r2SCAN meta-GGA run on As1 B1 (F4̄3m), 30° Shockley partials, Burgers vector 1/6⟨112⟩, line along ⟨110⟩, glide plane (111), core structure: glide set, with its core atoms paired along the line, dipole array with cores 16 Å apart (remark: not checked against measurements) finished: shortest B–As bond at the As dislocation core = 2.01 Å, max. B-As bond length, As core = 2.19 Å, As-As bond length at the As core = 2.60 Å